AM05 run on Hf2AlC (space group R-3m) finished: atomic volume = 16 A^3/atom